Computed values

We ran MACE-MPA-0 (machine-learned potential) on monoclinic Lu$_{2}$AlGaO$_{6}$ (space group Cm) and found that its highest phonon frequency at q = 0 for the cell used in the calculation is 732.2 cm^-1. When InAl3As4 (space group I-42m) is calculated with PET-OMAD-S (machine-learned potential), the highest phonon frequency at q = 0 for the cell used in the calculation is 357.5 cm^-1. We ran DFT (r2SCAN) on half-Heusler ZrPdSn and found that its highest phonon frequency at q = 0 for the cell used in the calculation is 208.3 cm^-1. When cubic ordered CdTe$_{0.25}$Se$_{0.75}$ (space group P$\bar{4}$3m) is calculated with DFT-LDA, the highest phonon frequency at q = 0 for the cell used in the calculation is 185.9 cm^-1 and the formation energy referenced to the F$\bar{4}$3m phases of CdSe and CdTe is 11.07 meV atom⁻¹. When monoclinic Zr$_{2}$MoWO$_{10}$ (space group Cm) is calculated with MACE-MPA-0 (machine-learned potential), the highest phonon frequency at q = 0 for the cell used in the calculation is 862.1 cm^-1. We ran DFT (r2SCAN) on tetragonal ordered Al$_{0.5}$Ga$_{0.5}$P (space group P$\bar{4}$m2) and found that its highest phonon frequency at q = 0 for the cell used in the calculation is 439.4 cm^-1 and its formation energy referenced to the F$\bar{4}$3m phases of GaP and AlP is 3.595 meV atom⁻¹. We ran DFT (PBEsol) on zinc-blende Si$_{0.5}$Ge$_{0.5}$ (space group F$\bar{4}$3m) and found that its highest phonon frequency at q = 0 for the cell used in the calculation is 407.2 cm^-1 and its enthalpy of mixing ΔH$_{mix}$ with respect to pure Fd$\bar{3}$m germanium and Fd$\bar{3}$m silicon is 13.96 meV atom⁻¹. When a 2D form of Ga$_{6}$Te$_{2}$SeS$_{3}$ is calculated with DFT (PBEsol), the highest phonon frequency at q = 0 for the cell used in the calculation is 326.1 cm^-1. When tetragonal LaLu$_{3}$O$_{4}$Cl$_{4}$ (space group I4mm) is calculated with DFT (PBE), the highest phonon frequency at q = 0 for the cell used in the calculation is 606.9 cm^-1. When monoclinic SnGeSb$_{2}$SeTe$_{4}$ (space group Cm) is calculated with PET-OMat-S (machine-learned potential), the highest phonon frequency at q = 0 for the cell used in the calculation is 162.4 cm^-1. When tetragonal ordered Mg$_{0.5}$Zn$_{0.5}$O (space group P4/mmm) is calculated with DFT (r2SCAN), the highest phonon frequency at q = 0 for the cell used in the calculation is 515.2 cm^-1 and the formation energy referenced to the Fm$\bar{3}$m phases of ZnO and MgO is -4.585 meV atom⁻¹. When K2La2ZrSn3O12 (space group I4mm) is calculated with DFT (PBE), the highest phonon frequency at q = 0 for the cell used in the calculation is 781.8 cm^-1. When orthorhombic Hf$_{3}$P$_{2}$SeS$_{2}$ (space group Amm2) is calculated with PET-OMat-S (machine-learned potential), the highest phonon frequency at q = 0 for the cell used in the calculation is 387.6 cm^-1. When In2Ga2As3P (space group Fmm2) is calculated with DFT (PBEsol), the highest phonon frequency at q = 0 for the cell used in the calculation is 323.1 cm^-1 and the formation energy referenced to the P$\bar{4}$m2 phases of InGaAs$_{2}$ and InGaP$_{2}$ is 3.552 meV atom⁻¹. When zinc-blende InSb (space group F-43m) is calculated with LAK (remark: doubtful), the highest phonon frequency at q = 0 for the cell used in the calculation is 154.2 cm^-1. We ran PET-OMAD-S (machine-learned potential) on hexagonal AgBiBa$_{6}$N$_{2}$ (space group P$\bar{6}$m2) and found that its highest phonon frequency at q = 0 for the cell used in the calculation is 417.6 cm^-1. When Al3InGa2N6 (space group P1) is calculated with DFT (PBE), the highest phonon frequency at q = 0 for the cell used in the calculation is 715.2 cm^-1 and the formation energy referenced to the Cm phases of AlGaN$_{2}$ and AlInN$_{2}$ is 12.76 meV atom⁻¹. We ran DFT (PBE) on cubic NaLi$_{3}$TiSe$_{4}$ (space group P$\bar{4}$3m) and found that its highest phonon frequency at q = 0 for the cell used in the calculation is 415.8 cm^-1. When orthorhombic TiGe$_{2}$O$_{6}$ (space group C222) is calculated with vdW-DF-cx, the highest phonon frequency at q = 0 for the cell used in the calculation is 992.9 cm^-1. We ran PBE+D3(BJ) on monoclinic NbWS$_{2}$Te$_{2}$ (space group Pm) and found that its highest phonon frequency at q = 0 for the cell used in the calculation is 347.7 cm^-1. When cubic Ca$_{3}$MgF$_{8}$ (space group Pm$\bar{3}$m) is calculated with DFT (PBE), the highest phonon frequency at q = 0 for the cell used in the calculation is 410.0 cm^-1. We ran vdW-DF on hexagonal aluminum nitride (space group P$\bar{6}$m2) and found that its highest phonon frequency at q = 0 for the cell used in the calculation is 877.7 cm^-1. When tetragonal ordered AlAs$_{0.5}$P$_{0.5}$ (space group P$\bar{4}$m2) is calculated with DFT (r2SCAN), the highest phonon frequency at q = 0 for the cell used in the calculation is 417.1 cm^-1 and the formation energy referenced to the F$\bar{4}$3m phases of AlP and AlAs is 6.725 meV atom⁻¹. We ran DFT (PBEsol) on rhombohedral boron subarsenide (space group R$\bar{3}$m) and found that its highest phonon frequency at q = 0 for the cell used in the calculation is 1018 cm^-1. When orthorhombic AlIn$_{2}$Ga$_{3}$Sb$_{6}$ (space group C222) is calculated with SevenNet-0 (machine-learned potential), the highest phonon frequency at q = 0 for the cell used in the calculation is 203.8 cm^-1 and the formation energy referenced to the C222 phases of InGaSb$_{2}$ and AlGaSb$_{2}$ is -7.075 meV atom⁻¹. When CoRuSi4 (space group Pmmn) is calculated with MACE-MPA-0 (machine-learned potential), the highest phonon frequency at q = 0 for the cell used in the calculation is 427.1 cm^-1. We ran DFT (r2SCAN) on In3GaP2As2 (space group Fmm2) and found that its highest phonon frequency at q = 0 for the cell used in the calculation is 327.9 cm^-1 and its formation energy referenced to the P$\bar{4}$m2 phases of In$_{2}$PAs and Ga$_{2}$PAs is 10.19 meV atom⁻¹. When LaThIr6B4 (space group P6/mmm) is calculated with PET-MAD-S 1.6 (machine-learned potential), the highest phonon frequency at q = 0 for the cell used in the calculation is 670.3 cm^-1 and the formation energy referenced to the P6/mmm phases of ThIr$_{3}$B$_{2}$ and LaIr$_{3}$B$_{2}$ is -2.578 meV atom⁻¹. When tetragonal Li$_{4}$Ti$_{2}$SiGeO$_{10}$ (space group P$\bar{4}$m2) is calculated with DFT (PBEsol), the highest phonon frequency at q = 0 for the cell used in the calculation is 935.0 cm^-1 and the harmonic mean of the directional hole effective masses is 1.518 m0. We ran MACE-MPA-0+D3(BJ) (machine-learned potential) on orthorhombic Sn$_{4}$Si$_{3}$GeO$_{16}$ (space group Pmm2) and found that its highest phonon frequency at q = 0 for the cell used in the calculation is 848.6 cm^-1. We ran PET-MAD-S 1.6 (machine-learned potential) on NaBaIn2GaP4 (space group P-42m) and found that its highest phonon frequency at q = 0 for the cell used in the calculation is 401.9 cm^-1. We ran DFT (PBEsol) on tetragonal lanthanum orthophosphate (space group I4$_{1}$/amd) and found that its highest phonon frequency at q = 0 for the cell used in the calculation is 998.4 cm^-1.